DFT results

PET-OMat-S (machine-learned potential) run on orthorhombic FeCoPt₂ (space group Pmmm) finished: lowest zone-center optical phonon frequency (negative if imaginary) = 96.08 1/cm
SevenNet-0 (machine-learned potential) run on hexagonal Hf₂CrB₆ (space group P6/mmm) finished: lowest zone-center optical phonon frequency (negative if imaginary) = 114.5 1/cm
PBEsol run on Si2CSn (space group Fmm2) finished: lowest zone-center optical phonon frequency (negative if imaginary) = 133.4 1/cm
r2SCAN run on triclinic Au₂GeBi₂ (space group P1̄) finished: lowest zone-center optical phonon frequency (negative if imaginary) = 29.40 1/cm